Computed values

compound, symmetry, case, functional, remark, result
Al4YSr, I-4m2, -, DFT (PBEsol), -, atomic volume 24.1 A^3/atom
Zn3V, P6_3/mmc, -, SCAN+rVV10, doubtful, spin polarization around the Fermi energy -2.57 %
SnLaCd, P6_3/mmc, -, DFT (r2SCAN), -, "electronic DOS in a window of about ±0.2 eV centered on the Fermi energy 0.637 states/eV per atom; directionally averaged bare plasma frequency 3.253 eV; unscreened plasma energy in the basal plane 2.888 eV; ωp ∥ c 3.882 eV; bulk resistivity × MFP, directional mean 20.95 10⁻¹⁶ Ω m²; product of resistivity and electron mean free path in the ab plane 28.90 10⁻¹⁶ Ω m²"
CuSrTeF, P4/nmm, +1.2% uniaxial strain along [100], DFT (PBEsol), -, atomic volume 20.0 A^3/atom
thortveitite-type V2Cd2O7, -, -, hybrid DFT (HSE06), -, calculated direct band gap 4.171 eV
GaAlBP3, P3m1, -, DFT (PBEsol), doubtful, static εr 11.3
ordered Au4Sn0.5Si0.5, P-42m, -, DFT (PBEsol), -, electronic DOS in a window of about ±0.4 eV centered on the Fermi energy 0.192 states/eV per atom; highest Gamma-point phonon wavenumber of the calculated cell 332.6 cm-1
TaTe4, P4/mcc, -, DFT (PBEsol), "doubtful: differences from other cells or methods may come from unequal k-meshes, smearings or other settings", average linear thermal expansion coefficient at room temperature 12.19 ×10⁻⁶ K⁻¹; in-plane (⊥ c) coefficient of linear thermal expansion at room temperature 19.32 ×10⁻⁶ K⁻¹; c-axis coefficient of thermal expansion (CTE) at room temperature -2.079 ×10⁻⁶ K⁻¹; Grüneisen parameter at room temperature 0.991
AgCu3Ba2O4, C2/m, "+2% uniaxial strain along [010], other dimensions held", DFT (r2SCAN), -, static εr 16.1
ordered Ge0.5Si2Sn0.5C2, I-4, -, DFT (r2SCAN), -, atomic volume 13.1 A^3/atom
ordered FeRh3Al0.5Ga1.5, I4mm, -, DFT (r2SCAN), -, ΔEf -0.65 eV per atom
RbSbF6, R-3, -, DFT (r2SCAN), -, ΔEf -2.76 eV per atom
Sn2PtS3Se3, P3m1, +2.4% uniaxial strain along [0001], HISS, -, calculated VBM–CBM gap 1.21 eV
Pd2ScMg2, C2/m, +0.8% uniaxial strain along [001], DFT (PBEsol), -, longest Mg bond length in the first coordination shell 3.401 Å; mean lateral strain ε_lat -0.371 %
ordered InP0.8As0.2, Imm2, -, r2SCAN+D3(BJ), -, ΔEf -0.36 eV per atom
SnMgPb2Se4, P2/m, -, DFT (PBEsol), -, isotropic shear modulus μ (Hill approximation) 29.07 GPa; Young's modulus E in the Hill approximation 74.36 GPa; polycrystalline Poisson's ratio ν (Hill average) 0.279; polycrystalline longitudinal sound velocity 3.684 km s⁻¹; polycrystalline shear wave velocity 2.039 km s⁻¹; elastic-constant Debye temperature TD 228.5 K
K3SeO4H, P-43m, -, revM06, -, calculated direct band gap 6.374 eV
kesterite ZnAg2GeSe4, -, -, DFT (PBEsol), without LO-TO splitting, ω_max(Γ) 254 cm-1
YSi2NbO8, I-4m2, -, DFT (PBEsol), doubtful, CBM effective mass 2.16 m0
HfSSe, P3m1, -, rVV10, -, electronic DOS in a window of about ±0.4 eV centered on the Fermi energy 0.265 states/eV per atom
ordered ZrSiTe0.5Se0.5, P4mm, -2% biaxial strain in the (110) plane, DFT (PBEsol), -, electronic DOS in a window of about ±0.2 eV centered on the Fermi energy 0.103 states/eV per atom; E_strained − E_unstrained 11.49 meV per atom; mean in-plane stress σ∥ (positive = tensile) -4.917 GPa
NiTiSi4, R-3m, -0.75% uniaxial strain along [11-20], DFT (PBEsol), without LO-TO splitting, ω_max(Γ) 418 cm-1
InAsS3, C2/m, on the lattice of InSbS3, sX-LDA, -, calculated VBM–CBM gap 1.27 eV
Al3Ni4Ge, Im-3m, -, DFT (r2SCAN), -, atomic volume 11.8 A^3/atom